WLiNa₂O₃F₃ (space group R3, rhombohedral)
functional: WC
remark: doubtful: it includes the strain energy of another functional's geometry
energy of mixing from Na3WO3F3 and Li3WO3F3 in the R3 structure: 8.018 meV/atom